Computed values

[r2SCAN+rVV10] NbS₂Cl₂ [#9]: density ρ = 3.35 g/cc, ΔE vs. competing phases = 8 meV/atom, cohesive energy per atom = 4.39 eV atom⁻¹ [measured: NbS2Cl2 (monoclinic, C2/m): density 3.45 g/cm³ (X-ray density)]
[r2SCAN+rVV10] CaAgBr₃ [#167]: density ρ = 4.28 g/cc, ΔE vs. competing phases = 44 meV/atom, cohesive energy per atom = 3.47 eV atom⁻¹
[DFT-r2SCAN] BaAg₂CuSe₃ [#11]: density ρ = 6.65 g/cc, ΔE vs. competing phases = 92 meV/atom, cohesive energy per atom = 3.46 eV atom⁻¹, density of states at the Fermi level = 0.10 per eV per atom
[r2SCAN+rVV10] BaHgGeS4 [Ama2]: density ρ = 4.83 g/cc, ΔE vs. competing phases = -11 meV/atom, cohesive energy per atom = 3.81 eV atom⁻¹